a free-standing (010) film of 6 cation layers cut from polar orthorhombic (Pca21) HfO2, polar axis c, with 2 HF taken up on each face per 26 Å² cell by HSE06 on r²SCAN+rVV10 geometries (remark: not checked against measurements; sensitive to the arrangement of H) -> magnitude of the difference between its faces' vacuum levels 0.00 eV, change in ionisation energy from the bare film (from the bulk band edge, mean of both faces) 0.13 eV
a free-standing (111) film of 5 cation layers cut from monoclinic (P21/c) Hf0.5Zr0.5O2, Hf and Zr in alternate planes, with 3 HCl taken up on each face per 49 Å² cell by r²SCAN+rVV10 (remark: not checked against measurements; sensitive to the arrangement of H) -> magnitude of the difference between its faces' vacuum levels 0.85 eV, change in ionisation energy from the bare film (from the bulk band edge, mean of both faces) 1.39 eV
vacuum-separated ZrO2 (112) slab containing 8 cation planes and constructed from the tetragonal structure (space group P42/nmc), indexed with a = 3.6 Å, b = 3.6 Å, c = 5.2 Å, coverage of 5 H2O per 37 Å² on each surface by LDA on r²SCAN+rVV10 geometries (remark: not checked against measurements; it may have no barrier to the lower form; some molecules are loosely bound and turn easily; sensitive to the arrangement of H; only metastable) -> magnitude of the difference between its faces' vacuum levels 0.01 eV